Calculated properties

hybrid DFT (HSE06) gives a Ge dangling bond (backed by two Si and one Ge) with N in place of the Ge near the interface of SiO2 on relaxed Si0.25Ge0.75(001) (located in Si$_{0.25}$Ge$_{0.75}$, interface 1 at a distance of 1.4 Å) (remark: one site in one model) a net spin magnetic moment in charge state -1 of 1 μ_B, a shortest bond length of the N atom, to Si, charge state -1 of 1.700 Å, an IAO charge of the N atom, charge state -1 of -1.03 e and a largest Hirshfeld-projected spin on any one atom, an Ge atom, charge state -1 of 0.35 μ_B.
DD-RSH-CAM predicts that substitutional Ba on the Al site in CuAu-I Ga$_{0.5}$Al$_{0.5}$As (chemically ordered alloy) (remark: this method missed its lab check) has a (+1/0) defect level above the top of the valence band of 0.36 eV, a donor ionization energy (+1/0) of 1.65 eV, an acceptor ionization energy (0/−1) of 0.83 eV and a (0/−1) defect level below the bottom of the conduction band of 1.18 eV.
LAK ΔSCF on r2SCAN geometries predicts that an O atom (of a hydroxyl; neighbours Ga at 1.83 Å (which has 4 O), Ga at 1.94 Å (4 O); H at 1.006 Å; 1.01 Å from the defect) at interstitial H (charge +1; as a hydroxyl; nearest metals Ga at 2.3 Å, Ga at 2.4 Å, Ga at 2.4 Å, Ga at 2.5 Å and Ga at 2.9 Å) in amorphous Ga2O3 (remark: a learned potential made the glass; without the cell's charged background, about 0.2 eV higher per unit of positive charge) has an O 1s chemical shift in binding energy, referenced to the average of all O sites in the defect-free film of 1.25 eV.
r2SCAN on HSE06 geometries gives the C–H complex (C$_{\mathrm{O}}$–H$_{\mathrm{i}}$) in ferroelectric orthorhombic hafnium oxide (charge 0, spin 1/2, on the O site with 3 Hf at a mean 2.10 Å, about C1 symmetry, nucleus: Hf with 6 O at 2.04 to 2.22 Å, 1 C at 2.29 Å and 1 H at 2.47 Å, 2.29 Å from the atom with the most spin) (remark: this charge is never the stable one; the electron may be partly the host's own) a Voronoi spin population of the atom of 0.067 electrons.
PBEsol on r2SCAN geometries gives vacancy-mediated Bi diffusion in gold (space group Fm-3m) (replacing gold, with a gold-site vacancy as its partner) (remark: the same calculation in r2SCAN missed its lab check on differences between solutes) a Q with thermal equilibrium vacancies of 1.04 eV and a diffusion activation energy at constant vacancy concentration of 0.38 eV.
RPBE//rev-vdW-DF2 predicts that the reaction SiCl2OC(CH3)(CHC(CH3)(O))* → acac* + SiCl2* on Sc/Si-terminated ScSi(010) (axes c < a < b) (acac: acetylacetonate) (remark: not checked against measurements) has a surface reaction energy ΔE, each adsorbate in its own cell of -0.66 eV.
LAK on r2SCAN geometries gives an O atom (bonded to 2 In and 2 Zn; 3.17 Å from the defect) at an O vacancy holding two H (charge 0; as two H on metals; the missing O was bonded to 4 In; nearest metals In at 1.7 Å, In at 2.4 Å, In at 2.4 Å, In at 2.8 Å and Zn at 3.7 Å) in amorphous In-Zn oxide (In:Zn = 2:1) (remark: such values missed their lab check; a learned potential made the glass; includes a lasting rearrangement of the glass) a nuclear quadrupole coupling constant C_Q of ¹⁷O of 1.84 MHz.
r2SCAN+rVV10 predicts that the band of the bend of OH bonded to Si (one mode per cell) at the reacting site after the step O-H* + Hf(NEtMe)4 → O-Hf(NEtMe)3* + HNEtMe on 2×1-reconstructed (100) face of silicon with each row consisting of identically oriented OH–Si–Si–H dimers (computational cell 1.2 nm² in area) (remark: the product may have lower forms) has a harmonic wavenumber of 1091 cm^-1 and a harmonic wavenumber after deuteration (H → D) of 784 cm^-1.
HSE06 on r2SCAN geometries gives an O atom (neighbours Ga at 1.85 Å (which has 4 O), Zn at 1.95 Å (5 O), Zn at 2.08 Å (5 O), Zn at 2.43 Å (4 O); 2.82 Å from the defect) at an O vacancy holding two H (charge 0; as two H on metals; the missing O was bonded to 2 In, 1 Ga and 1 Zn; nearest metals In at 2.0 Å, In at 2.2 Å, Ga at 2.3 Å, Zn at 2.8 Å and Ga at 3.3 Å) in amorphous mixed oxide of indium, gallium and zinc in the atomic proportions 3:1:2 (remark: such values missed their lab check; a learned potential made the glass; includes a lasting rearrangement of the glass; the sign means little, as η is near 1) a nuclear quadrupole coupling constant C_Q of ¹⁷O of -3.51 MHz and a quadrupolar asymmetry parameter η$_{Q}$ of 0.94.
PBEsol on HSE06 geometries gives the Ge–Hf complex (Ge$_{\mathrm{Zr}}$–Hf$_{\mathrm{Zr}}$) in m-zirconia (charge -1, spin 1/2, about C1 symmetry, nucleus: Hf with 7 O at 2.04 to 2.27 Å, part of the defect, 3.06 Å from the atom with the most spin) (remark: this charge is never the stable one; the isotropic part lacks core polarization) an isotropic hyperfine coupling constant of ¹⁷⁷Hf of 4.49 MHz and a ¹⁷⁷Hf anisotropic hyperfine parameter b (A∥ = a + 2b) of 0.50 MHz.
DFT (r2SCAN) predicts that an O atom (bonded to 1 Ga and 2 Zn; 3.08 Å from the defect) at interstitial H (charge -1; as a hydroxyl; nearest metals Zn at 2.4 Å, Zn at 2.5 Å, Ga at 2.6 Å, Zn at 2.7 Å and Ga at 2.9 Å) in a-Ga-Zn-O (cation ratio Ga:Zn = 1:1) (remark: not checked against measurements; a learned potential made the glass; metals trap two of the electrons; without the cell's charged background, about 0.2 eV higher per unit of positive charge; with the core hole its sign may differ) has an initial-state ΔBE(O 1s) vs. the O mean in the defect-free film of -0.54 eV and a ΔE$_{B}$(O 1s, initial state) with respect to the same site in the defect-free cell of 0.05 eV.
r2SCAN on PBEsol geometries gives random substitution of silicon by aluminum in nickel disilicide (space group Fm-3m) (Si-site fraction 18%, overall site fraction 12.1/100) an approximate relative contribution of nickel to the PDOS at E$_{F}$ of 67 %, an approximate relative contribution of silicon to the PDOS at E$_{F}$ of 30 % and an approximate relative contribution of aluminum to the PDOS at E$_{F}$ of 3 %.
harmonic transition-state theory on optB88-vdW//rev-vdW-DF2 predicts that SiH$_{3}$N(CH$_{3}$)$_{2}$* → SiH$_{2}$N(CH$_{3}$)$_{2}$* + H* on CoSi(100) (Co/Si-terminated) with 0.6 nm⁻² of preadsorbed 1,4-diisopropyl-1,4-diazabutadiene (1.56 nm² cell, iPr-dad: 1,4-diisopropyl-1,4-diazabutadiene) (remark: the same calculation in rev-vdW-DF2 missed its lab check on clean surfaces' barriers; it may split as it lands; may be too fast, as any rise to the separated fragments isn't counted) has a log10 k$_{fwd}$ (s⁻¹) at 200 °C of 13.0, a log10 k$_{fwd}$ (s⁻¹) at 300 °C of 13.1 and a log10 k$_{fwd}$ (s⁻¹) at 400 °C of 13.1.
CCSD(T)//ωB97X-D3(BJ) predicts that the TiCl$_{3}$(NH$_{3}$) + Cl⁻ channel of DEA to gaseous TiCl$_{4}$(NH$_{3}$) (remark: not checked against measurements; some of this molecule's thresholds have a large triples correction) has a 0 K thermochemical limit for the reaction of -0.20 eV.
r2SCAN+rVV10 predicts that the reaction H2O(g) → O(surface) + H2(g) on O-covered Pd(111) at a coverage of 22.9 O atoms/nm², starting from the clean surface (periodic surface cell, 0.79 nm² in area) (remark: this method missed its lab check; a rebuilt layer, which a real surface needn't reach; its electronic state is in doubt; r2SCAN+rVV10's magnetism here may be an artefact) has a mean reaction energy between zero coverage and this coverage of 1.65 eV.
RPBE//rev-vdW-DF2 gives the elementary step AlClI$_{2}$* + * → AlClI* + I* on NiAl(100) with Al termination (remark: this method puts whole depositions too far uphill) a surface reaction energy ΔE, each adsorbate in its own cell of -0.24 eV.
RPBE at r2SCAN's lattice gives the S–S complex (S$_{\mathrm{C}}$–S$_{\mathrm{C}}$) in diamond (carbon) (C2h center carrying a charge of +1) an average distance between the other sulfur atom of the defect pair and 3 neighboring carbon atoms of 1.709 Å and a ⟨d(S–C)⟩ over 3 C neighbors of one of the defect's two S atoms of 1.709 Å.
rev-vdW-DF2 + harmonic transition-state theory predicts that diffusion of subsurface H toward the Co/Si-terminated CoSi$_{2}$(110) surface (H overlayer of 9.9 nm⁻² (8/cell), least-bound adatom moving from its lowest-energy site at 2.15–4.3 Å depth to its lowest-energy site at ≤ 2.15 Å, the rest remaining on the surface, no tunnelling correction) (remark: not checked against measurements) has a lg(k/s⁻¹) at 200 °C of 10.9, a lg(k/s⁻¹) at 300 °C of 11.3 and a lg(k/s⁻¹) at 400 °C of 11.6.
DFT (r2SCAN) gives an O atom (bonded to 4 In; 2.81 Å from the defect) at an O vacancy (charge +2; the missing O was bonded to 4 In; nearest metals In at 2.1 Å, In at 2.1 Å, In at 2.6 Å, In at 3.0 Å and In at 3.5 Å) in a-In$_{2}$O$_{3}$ (remark: not checked against measurements; a learned potential made the glass; without the cell's charged background, about 0.2 eV higher per unit of positive charge; with the core hole its sign may differ) an initial-state ΔBE(O 1s) vs. the O mean in the defect-free film of 0.50 eV and a ΔE$_{B}$(O 1s, initial state) with respect to the same site in the defect-free cell of 0.22 eV.
r2SCAN with semicore states gives a Zn atom (bonded to 5 O at 1.97 to 2.48 Å) in amorphous In-Ga-Zn oxide (In:Ga:Zn = 1:1:4) (defect-free, quenched sample 6) (remark: such values missed their lab check; a learned potential made the glass) a ⁶⁷Zn NQCC (C_Q) of -19.3 MHz.
ωB97M-V//ωB97X-D3(BJ) predicts that gaseous Hf(CF3)(NMe2)2 (name: bis(dimethylamido)(trifluoromethyl)hafnium) (remark: not checked against measurements) has an adiabatic ionization potential with rearrangement of the cation of 4.11 eV.
LAK on r2SCAN geometries gives an O atom (bonded to 2 Ga and 1 Zn at 1.85 to 2.02 Å) (the higher in coupling of 2 such) in amorphous mixed oxide of indium, gallium and zinc in the atomic proportions 1:3:6 (melt-quench model no. 5, without defects) (remark: such values missed their lab check; a learned potential made the glass) a nuclear quadrupole coupling constant C_Q of ¹⁷O of 4.90 MHz.
HSE06+D3(BJ)//r2SCAN+rVV10 predicts that Fe_4/β-Si$_{3}$N$_{4}$(10-10), NH$_{2}$ density 4.5 nm⁻², NH density 4.5 nm⁻² (lowest-lying isomer found, unreacted with the support) (remark: the same calculation in r2SCAN+rVV10 missed its lab check; an atom lies within the surface; rests on an intact structure that is metastable against reacting with the surface) has an E$_{b}$ = (E$_{slab}$ + n E$_{atom}$ − E$_{cluster}$/slab)/n of 1.77 eV and an energy required to break up into separate 2- and 2-atom clusters on the surface of 2.49 eV.
r2SCAN+rVV10 predicts that the reaction NH3(g) + CH3* → NH2* + CH4(g) (exchange with a surface group; the molecule's H atom bonds to the surface group's C atom, and the rest of the molecule stays on the surface) at a surface In atom on InN (11-20) surface, otherwise clean (H on an adjacent N, 1.40 nm² surface cell) has a ΔZPE‡ (transition state minus adsorbed state) of -0.16 eV, a ZPE(TS) − ZPE(separated reactants) of -0.05 eV, a zero-point energy correction to the adsorption energy before reaction of 0.12 eV and a ZPE contribution to the overall reaction energy, with reactants and products both at infinite separation of 0.02 eV.